First-principles data

| Formula | Space group | System | Functional | Remark | Result |
|---|---|---|---|---|---|
| m-zirconia | - | complex of interstitial F and interstitial H, charge +1, spin 1/2, about C1 symmetry, nucleus: H with 1 O at 0.97 Å and 1 Zr at 2.42 Å, part of the defect, 4.41 Å from the atom with the most spin | DD-PBE0 on HSE06 geometries | - | isotropic ¹H HFCC a_iso 0.10 MHz; T(¹H) (A∥ = A_iso + 2T) 0.82 MHz; ∫(ρ↑ − ρ↓) dV over the atom's Voronoi cell 0.000 electrons |
| α-quartz silica | - | complex of F replacing O and interstitial H, charge +1, spin 1/2, about C1 symmetry, nucleus: H with 1 Si at 1.98 Å and 2 O at 2.25 to 2.27 Å, part of the defect and with the most spin | PBEsol on HSE06 geometries | this charge is never the stable one | isotropic ¹H HFCC a_iso 1223 MHz; T(¹H) (A∥ = A_iso + 2T) 6.99 MHz; ∫(ρ↑ − ρ↓) dV over the atom's Voronoi cell 0.704 electrons |
| baddeleyite-type hafnium oxide | - | complex of Al replacing Hf and interstitial H, charge +1, spin 1/2, about C1 symmetry, nucleus: H with 1 O at 0.97 Å, part of the defect, 3.09 Å from the atom with the most spin | r²SCAN on HSE06 geometries | a lower, rearranged state exists | isotropic ¹H HFCC a_iso -0.76 MHz; T(¹H) (A∥ = A_iso + 2T) 1.91 MHz; ∫(ρ↑ − ρ↓) dV over the atom's Voronoi cell 0.001 electrons |
| beta-Si3N4 | P63/m | Ge on Si's site next to interstitial H, charge 0, spin 1/2, about Cs symmetry, nucleus: H with 1 N at 1.00 Å, part of the defect, 2.36 Å from the atom with the most spin | r²SCAN on HSE06 geometries | this charge is never the stable one | isotropic ¹H HFCC a_iso 0.21 MHz; T(¹H) (A∥ = A_iso + 2T) 1.51 MHz; ∫(ρ↑ − ρ↓) dV over the atom's Voronoi cell 0.000 electrons |
| α-alumina | - | complex of Mg replacing Al and interstitial H, charge +1, spin 1/2, about C1 symmetry, nucleus: H with 1 O at 0.99 Å, part of the defect, 2.35 Å from the atom with the most spin | r²SCAN on HSE06 geometries | this charge is never the stable one | isotropic ¹H HFCC a_iso 0.27 MHz; T(¹H) (A∥ = A_iso + 2T) 4.09 MHz; ∫(ρ↑ − ρ↓) dV over the atom's Voronoi cell 0.000 electrons |
| 4H-silicon carbide | - | complex of O replacing C and interstitial H, 4H polytype, charge 0, spin 1/2, on the quasi-cubic site of C, about C1 symmetry, nucleus: H with 2 Si at 1.55 to 1.74 Å, part of the defect, 1.74 Å from the atom with the most spin | HSE06 hybrid DFT | this charge is never the stable one | isotropic ¹H HFCC a_iso -58.8 MHz; T(¹H) (A∥ = A_iso + 2T) 18.2 MHz; ∫(ρ↑ − ρ↓) dV over the atom's Voronoi cell 0.088 electrons; l = 0 projected spin population in the atom's PAW sphere -0.014 electrons; l = 1 component of the spin population in the atom's PAW sphere 0.009 electrons |
| α-gallium nitride | - | complex of interstitial F and interstitial H, charge +1, spin 1/2, about C1 symmetry, nucleus: H with 1 N at 1.02 Å, part of the defect, 1.02 Å from the atom with the most spin | r²SCAN on HSE06 geometries | a lower, rearranged state exists | isotropic ¹H HFCC a_iso -53.0 MHz; T(¹H) (A∥ = A_iso + 2T) 27.6 MHz; ∫(ρ↑ − ρ↓) dV over the atom's Voronoi cell 0.043 electrons |
| monoclinic HZO | Pc | complex of C replacing O and interstitial H, polar orthorhombic phase, Hf and Zr in alternate (001) planes, charge 0, spin 1/2, on the O site with 2 Hf and 1 Zr at a mean 2.11 Å, about C1 symmetry, nucleus: H with 1 C at 1.10 Å, 1 Zr at 2.43 Å and 2 Hf at 2.48 to 2.54 Å, part of the defect, 1.1 Å from the atom with the most spin | HSE06 hybrid DFT | this charge is never the stable one | isotropic ¹H HFCC a_iso -19.9 MHz; T(¹H) (A∥ = A_iso + 2T) -15.8 MHz; ∫(ρ↑ − ρ↓) dV over the atom's Voronoi cell 0.059 electrons; l = 0 projected spin population in the atom's PAW sphere -0.005 electrons; l = 1 component of the spin population in the atom's PAW sphere 0.005 electrons |
| zinc-blende GaAs | F-43m | vacancy of As next to interstitial H, charge -1, spin 1/2, about C1 symmetry, nucleus: H with 1 Ga at 1.58 Å, part of the defect, 2.56 Å from the atom with the most spin | PBEsol on HSE06 geometries | this charge is never the stable one | isotropic ¹H HFCC a_iso 8.61 MHz; T(¹H) (A∥ = A_iso + 2T) 4.04 MHz; ∫(ρ↑ − ρ↓) dV over the atom's Voronoi cell 0.061 electrons |
| c-silicon | - | complex of interstitial C and interstitial H, charge 0, spin 1/2, about C1 symmetry, nucleus: H with 1 C at 1.10 Å, part of the defect, 2.33 Å from the atom with the most spin | DD-PBE0 on HSE06 geometries | - | isotropic ¹H HFCC a_iso -0.93 MHz; T(¹H) (A∥ = A_iso + 2T) 1.19 MHz; ∫(ρ↑ − ρ↓) dV over the atom's Voronoi cell 0.003 electrons |
| hexagonal lanthanum oxide | - | complex of interstitial H and interstitial H, charge -1, spin 1/2, about C2 symmetry, nucleus: H with 6 O at 2.46 to 2.47 Å and 6 La at 2.71 to 2.77 Å, part of the defect and with the most spin | r²SCAN on HSE06 geometries | this charge is never the stable one | isotropic ¹H HFCC a_iso 1143 MHz; T(¹H) (A∥ = A_iso + 2T) 2.34 MHz; ∫(ρ↑ − ρ↓) dV over the atom's Voronoi cell 0.621 electrons |
| rutile titanium dioxide | - | complex of interstitial H and interstitial H, charge +1, spin 1/2, about C1 symmetry, nucleus: H with 1 O at 0.98 Å, part of the defect, 6.18 Å from the atom with the most spin | r²SCAN on HSE06 geometries | this charge is never the stable one | isotropic ¹H HFCC a_iso 0.01 MHz; T(¹H) (A∥ = A_iso + 2T) 0.23 MHz; ∫(ρ↑ − ρ↓) dV over the atom's Voronoi cell 0.000 electrons |
| rutile SnO2 | P42/mnm | N on O's site next to interstitial H, charge +1, spin 1/2, about Cs symmetry, nucleus: H with 1 O at 0.98 Å, part of the defect, 3.05 Å from the atom with the most spin | HSE06 hybrid DFT | a lower, rearranged state exists | isotropic ¹H HFCC a_iso 0.65 MHz; T(¹H) (A∥ = A_iso + 2T) 2.49 MHz; ∫(ρ↑ − ρ↓) dV over the atom's Voronoi cell 0.000 electrons |
| w-aluminum nitride | - | complex of interstitial H and interstitial H, charge -1, spin 1/2, about C3v symmetry, nucleus: H with 3 Al at 1.75 to 1.76 Å, part of the defect, 2.22 Å from the atom with the most spin | DD-PBE0 on HSE06 geometries | this charge is never the stable one | isotropic ¹H HFCC a_iso 5.77 MHz; T(¹H) (A∥ = A_iso + 2T) 3.94 MHz; ∫(ρ↑ − ρ↓) dV over the atom's Voronoi cell 0.001 electrons |
| zinc-blende SiGe | F-43m | interstitial H, an ordered alloy, charge 0, spin 1/2, about C3v symmetry, nucleus: H with 1 Si at 1.58 Å, part of the defect, 4.33 Å from the atom with the most spin | PBEsol on HSE06 geometries | this charge is never the stable one; probably depends on the cell's size; sensitive to the k-mesh; rough, as it's sensitive to the k-mesh | isotropic ¹H HFCC a_iso 21.5 MHz; T(¹H) (A∥ = A_iso + 2T) 0.01 MHz |